Simulation summary

Q: What does HISS give for an As-vacancy defect near the Al2O3–In0.5Ga0.5As(001) (cation-terminated) interface (at 7.9 Å into In0.5Ga0.5As off interface 1, the cation-terminated In0.5Ga0.5As (001) upper face bordering Al2O3, with bonds to 2 Ga and 2 In) (remark: one site in one model; one charge is only metastable; not converged with the cell's size; the same calculation in HSE06 missed its lab check)?
A: The Fermi level position above the In0.5Ga0.5As VBM where the stable charge state changes between +1 and -1 is 0.95 eV, the Fermi level position above the In0.5Ga0.5As VBM where the stable charge state changes between 0 and -1 is 0.94 eV and the Fermi level position above the In0.5Ga0.5As VBM where the stable charge state changes between -1 and -2 is 1.39 eV.